First-principles data

VPt6Zn (P4/mmm, #123); r²SCAN; calculated VBM–CBM gap: 0.00 eV